According to PBEsol on HSE06 geometries, W on Hf's site next to interstitial H in HfZrO4 (Pc) (polar orthorhombic phase, Hf and Zr in alternate (001) planes, charge +1, spin 1, about C1 symmetry, nucleus: Zr with 7 O at 2.03 to 2.27 Å, 3.37 Å from the atom with the most spin) (remark: not checked against measurements) has a quadrupole coupling eQVzz/h of ⁹¹Zr of 21.9 MHz.